Calculated properties

When GaCrO$_{3}$ (space group R3c) is calculated with PBE+U, the net magnetic moment is 0.6 μB per atom. We ran DFT-PBE on Fe$_{2}$Co$_{2}$PtAu$_{3}$ (space group P4mm) (cell parameters taken from Fe$_{2}$Co$_{2}$PtNi$_{3}$) and found that its net magnetic moment is 1.1 μB per atom. When MnFePtNi9 (space group P4mm) (-2% biaxial strain in the (110) plane) is calculated with DFT-PBE, the net magnetic moment is 1.0 μB per atom. We ran PBE+D3(BJ) on VPt$_{2}$Se$_{4}$Te$_{2}$ (space group P$\bar{3}$m1) ((0001) plane strained biaxially by +2%, remaining dimensions unchanged) and found that its net magnetic moment is 0.2 μB per atom. When SnFeGe (space group Ima2) (spins alternating (001) planes) is calculated with DFT-PBEsol, the net magnetic moment is 0.0 μB per atom. We ran DFT-HSE06 on a freestanding sheet of VSSe (biaxially strained in plane by -0.5%) and found that its net magnetic moment is 0.3 μB per atom. We ran DFT (LDA) on MnNiP (space group P$\bar{6}$2m) and found that its net magnetic moment is 0.7 μB per atom. When MnS (manganous sulfide) (space group P6$_{3}$/mmc) (uniaxial [11$\bar{2}$0] strain of -2.4%) is calculated with HSE03, the net magnetic moment is 0.0 μB per atom. When W$_{2}$TaReS$_{8}$ (space group P$\bar{6}$m2) (uniaxial [11$\bar{2}$0] strain of +1%) is calculated with PBE+D3(BJ), the net magnetic moment is 0.0 μB per atom. We ran DFT-PBE on CuGe$_{2}$SnO$_{5}$ (space group P3m1) and found that its net magnetic moment is 0.0 μB per atom. We ran PW91 on VAg3 (space group Pm-3m) and found that its net magnetic moment is 0.9 μB per atom. When Pb2NbTiO6 (space group P4/mmm) (+1% uniaxial strain along [110]) is calculated with DFT-PBE, the net magnetic moment is 0.0 μB per atom. We ran DFT-PBE on Co$_{6}$GeSi$_{5}$ (space group Pmm2) (uniaxial [001] strain of -2.25%) and found that its net magnetic moment is 0.2 μB per atom. We ran PBE+U on EuRhAs$_{2}$ (space group Pnma) and found that its net magnetic moment is 0.0 μB per atom. We ran DFT-PBEsol on NaKCoF$_{4}$ (space group I4mm) (cell parameters taken from NaKMnF$_{4}$) and found that its net magnetic moment is 0.4 μB per atom. When RbFeNb$_{2}$O$_{7}$ (space group Pmc2$_{1}$) is calculated with PBE+U, the net magnetic moment is 0.0 μB per atom. We ran DFT-PBEsol on VO$_{2}$ (vanadium(IV) oxide) (space group Imma) (spins antiparallel between neighbouring (001) planes) and found that its net magnetic moment is 0.0 μB per atom. When LaVSe$_{4}$ (space group P$\bar{6}$m2) is calculated with DFT (LDA), the net magnetic moment is 0.3 μB per atom. When Fe2PI (space group P-6m2) is calculated with revPBE, the net magnetic moment is 1.1 μB per atom. When CoZnO$_{2}$ (space group Cm) is calculated with revPBE, the net magnetic moment is 0.0 μB per atom. We ran DFT-PBE on ScCoSn (space group Pnma) and found that its net magnetic moment is 0.0 μB per atom. When Fe$_{3}$Pt$_{6}$Ni$_{2}$Ag (space group C2/m) ((010) plane strained biaxially by +2.4%, remaining dimensions unchanged) is calculated with DFT-PBE, the net magnetic moment is 1.1 μB per atom. We ran DFT-r2SCAN on L12 FeCu$_{3}$ (remark: not the ground state) and found that its net magnetic moment is 0.7 μB per atom. We ran DFT-PBEsol on Mn$_{3}$Au$_{3}$O$_{8}$ (space group R32) and found that its net magnetic moment is 0.8 μB per atom. We ran PBE+U on Na$_{2}$CoSe$_{2}$O$_{8}$ (space group C2/c) and found that its net magnetic moment is 0.0 μB per atom. We ran DFT-PBE on a sheet of VSe2 and found that its net magnetic moment is 0.2 μB per atom. When NiSb2F12 (space group P-1) is calculated with r²SCAN+rVV10, the net magnetic moment is 0.1 μB per atom. We ran DFT-HSE06 on GdYO$_{3}$ (space group P3m1) and found that its net magnetic moment is 1.4 μB per atom. We ran DFT-PBEsol on La2CoHfO6 (space group Fm-3m) (on the lattice of La2CoTiO6) and found that its net magnetic moment is 0.1 μB per atom. When TlCoHfF$_{7}$ (space group Cmcm) is calculated with DFT-r2SCAN, the net magnetic moment is 0.3 μB per atom. When Li$_{2}$CuMn$_{3}$O$_{8}$ (space group R$\bar{3}$m) is calculated with RPBE, the net magnetic moment is 0.6 μB per atom. When BaCuB2O5 (space group C2) is calculated with PBE+D3, the net magnetic moment is 0.1 μB per atom.